{"formula": "Ba4PbZr3O12", "sg": "Im-3m", "xc": "r2SCAN shifted to the HSE06 gap", "optical absorption edge at 10 μm⁻¹ (direct transitions only) [eV]": 4.99, "coefficient of direct absorption for 589 nm light [per μm]": 0.00, "ideal solar cell efficiency for a 0.5 μm thick absorber with direct absorption only [%]": 0.0}